DFT results

Within r2SCAN ΔSCF, P on S's site next to interstitial H in 2H-MoS2 (P63/mmc) (2H polytype, at the measured lattice, charge 0, atom: S with 3 Mo at 2.40 Å, 4.4 Å from the defect) (remark: such values missed their lab check, which had only other elements) is found to have an E_B(S 2p) − E_B(S 2p, perfect crystal) of -0.08 eV, a S 2p BE shift due to initial-state effects, relative to the perfect lattice of -0.07 eV and a core-hole screening component of the sulfur 2p XPS chemical shift vs. the defect-free crystal of -0.01 eV.

Within r2SCAN ΔSCF, a Zr atom occupying a Si lattice site neighboring a S atom occupying an O lattice site in alpha-quartz silicon(IV) oxide (charge 0, atom: S with 1 Si at 2.05 Å and 1 Zr at 2.40 Å, part of the defect) (remark: such values missed their lab check, which had only other elements) is found to have a S 2p binding energy minus that of sulfur substituting for oxygen in charge state 0 of -0.63 eV, a S 2p BE shift due to initial-state effects, relative to the S-on-O defect at q = 0 of -0.35 eV and a final-state contribution to the S 2p core-level shift relative to S on the O site in charge state 0 of -0.28 eV.